Computed values

crystal	space group	system	theory	remark	result
AlInN₂	Pmn2₁, #31	-	DFT (PBE)	-	mh* (harmonic average over directions) 0.409 m_e
WMoSTe3	Pmc21	+1% biaxial strain in the (001) plane	vdW-DF-cx	-	mh* (harmonic average over directions) 1.521 m_e
bromine(III) fluoride	Cmc2₁, #36	under uniaxial strain of +3% in the [001] direction, other dimensions fixed	rev-vdW-DF2	-	mh* (harmonic average over directions) 1.971 m_e; strain-induced change in total energy 0.685 meV per atom; uniaxial stress (tension positive) 1.169 GPa
C₄Fe₃Ru	R3, #146	-2.25% biaxial strain in (112̄0), no Poisson relaxation	GLLB-SC	doubtful: the k-points may have missed a band edge, or a crossing of bands	mh* (harmonic average over directions) 2.642 m_e
Cd₂SSe	R3m, #160	under biaxial strain of +1.5% in the (0001) plane	PBE+D3	-	mh* (harmonic average over directions) 0.204 m_e; strain-induced change in total energy 3.245 meV per atom; half-trace of the in-plane stress tensor (compression negative) 1.257 GPa
S₄Se₂TiZr₂	-	2D form	DFT (r2SCAN)	-	mh* (harmonic average over directions) 0.207 m_e
GeO₄Si	C2, #5	under biaxial strain of +2.4% in the (001) plane	DFT-LDA	doubtful	mh* (harmonic average over directions) 3.255 m_e
HfMgO₇Si₂	C2, #5	-	r²SCAN+D3(BJ)-ATM	-	mh* (harmonic average over directions) 2.516 m_e
Cd₂O₈SSe	Amm2, #38	under biaxial strain of -0.8% in the (001) plane	DFT (PBE)	-	mh* (harmonic average over directions) 1.691 m_e; strain-induced change in total energy 0.847 meV per atom; half-trace of the in-plane stress tensor (compression negative) -0.962 GPa
AlIn₂N₄Sc	C2/m, #12	-	DFT-LDA	-	mh* (harmonic average over directions) 0.465 m_e
Al₂CaS₄	Fd3̄m, #227	-	DFT (PBE)	-	mh* (harmonic average over directions) 1.820 m_e
InO₄ScZn	R3m, #160	under biaxial strain of -0.8% in the (112̄0) plane	DFT (PBEsol)	doubtful	mh* (harmonic average over directions) 1.988 m_e
Sn2ZrTiO6	P4mm	-	DFT (PBEsol)	-	mh* (harmonic average over directions) 0.473 m_e; total energy with respect to the P4/mmm structure -109.6 meV per atom
strontium aluminum tantalate	P4/mmm, #123	-	mBJ	-	mh* (harmonic average over directions) 1.450 m_e
CdI₄Pb	R3̄m, #166	-	PBE+D3(BJ)	-	mh* (harmonic average over directions) 0.914 m_e; isotropic shear modulus μ (Hill approximation) 7.21 GPa; Young's modulus E in the Hill approximation 18.72 GPa; second-order elastic constant C11 30.68 GPa; second-order elastic constant C12 13.48 GPa
HfSiO4	I41/amd	+3.6% uniaxial strain along [100]	DFT (PBEsol)	-	mh* (harmonic average over directions) 2.250 m_e
GeN₂OSi	Cm, #8	under uniaxial strain of -1.5% in the [100] direction, other dimensions fixed	DFT-LDA	doubtful	mh* (harmonic average over directions) 3.362 m_e
Ba₂O₆SnZr	P4/mmm, #123	-	DFT-LDA	doubtful	mh* (harmonic average over directions) 1.136 m_e
C₂SiZr	R3m, #160	under 5 GPa	LAK	-	mh* (harmonic average over directions) 0.792 m_e
Sr3HfTiO7	I4mm	+2% biaxial strain in the (110) plane	DFT (PBEsol)	-	mh* (harmonic average over directions) 1.439 m_e; strain-induced change in total energy 8.772 meV per atom; half-trace of the in-plane stress tensor (compression negative) 5.184 GPa
Mg₂O₅Zn₃	Imm2, #44	uniaxial strain ε = +1% along [100]	DFT (PBEsol)	-	mh* (harmonic average over directions) 1.226 m_e; strain-induced change in total energy 0.391 meV per atom; uniaxial stress (tension positive) 1.121 GPa
ZnCdSn4O6	Cm	+1.5% biaxial strain in the (010) plane, other dimensions held	DFT (PBE)	doubtful	mh* (harmonic average over directions) 1.990 m_e
orthorhombic magnesium silicon nitride	Pna2₁, #33	+3% biaxial strain in (010), no Poisson relaxation	DFT (PBEsol)	-	mh* (harmonic average over directions) 1.450 m_e; half-trace of the in-plane stress tensor (compression negative) 10.71 GPa
AlBi₂O₆Sc	P6̄m2, #187	-	DFT (r2SCAN)	-	mh* (harmonic average over directions) 1.438 m_e; isotropic shear modulus μ (Hill approximation) 48.60 GPa; Young's modulus E in the Hill approximation 132.4 GPa; second-order elastic constant C11 195.9 GPa; second-order elastic constant C12 142.7 GPa